Simulation summary

We ran revPBE on full-Heusler VFe₂Sn (remark: not the ground state) and found that its magnetic moment is 0.2 μB/atom.